Computed values

Within DFT-r2SCAN, HfIr2Pt (P4/mmm) is found to have a total magnetic moment per atom of 0.00 μB/atom.